First-principles data

When YInTe2 [R-3m] is calculated with r²SCAN0, the calculated smallest direct gap is 2.168 eV.
When orthorhombic SrAlAuS3 [Cmcm, no. 63] is calculated with DFT-HSE06, the calculated smallest direct gap is 2.397 eV.